Mn (R-3m, #166) by HSE06 => calculated VBM–CBM gap 0.00 eV [experiment: Mn (β, P4132): band gap = 0 eV (metallic, no gap)]
Al3Ir(0001) (P63/mmc, #194), 11.6 Å slab by LDA => calculated VBM–CBM gap 0.00 eV
H5NiSr2(100) (I4mm, #107), 7.8 Å slab by r2SCAN => calculated VBM–CBM gap 0.00 eV
Br6CsMnY(11-20) (P312, #149), 7.0 Å slab by r²SCAN+rVV10 => calculated VBM–CBM gap 3.52 eV
Al6Ir5Rh(010) (Cmmm, #65), 12.7 Å slab by HISS => calculated VBM–CBM gap 0.00 eV
AlPo2Tl(101) (I4/mcm, #140), 10.7 Å slab by sX-LDA => calculated VBM–CBM gap 1.17 eV
HfTe4(110) (P4/mcc, #124), 13.8 Å slab by PBEsol => calculated VBM–CBM gap 0.00 eV
AsTaTe(100) (Immm, #71), 3.6 Å slab by PBEsol => calculated VBM–CBM gap 0.00 eV
CaO3Zr(11-20) (R3c, #161), 11.3 Å slab by WC => calculated VBM–CBM gap 3.89 eV
Y2Zn2Al, (100) film, about 10 Å thick (on the ordered crystal's own axes), with La for the outermost Y by HSE12s => calculated VBM–CBM gap 0.00 eV
CuLaNiSi2(100) (P4/nmm, #129), 8.2 Å slab by LDA => calculated VBM–CBM gap 0.00 eV
MgAu4CuAl2 (R-3m) by r²SCAN+D3(BJ)-ATM => calculated VBM–CBM gap 0.00 eV
GeSi5VW2(010) (Fmm2, #42), 6.8 Å slab by SG4 => calculated VBM–CBM gap 0.00 eV
Cs3O4Ta(100) (I-42m, #121), 9.2 Å slab by HSE06 => calculated VBM–CBM gap 3.55 eV
Sr4BiTe2Br (I4/mmm) by HISS+SOC => calculated VBM–CBM gap 1.36 eV
Bi2HgSn(11-20) (R-3m, #166), 8.8 Å slab by r2SCAN => calculated VBM–CBM gap 0.00 eV